Computed values

PBEsol gives the (110) WAs2 surface in Cmc21 (slab thickness = 12.6 Å) a density of states within about 0.2 eV of the Fermi level of 0.427 states/eV per atom.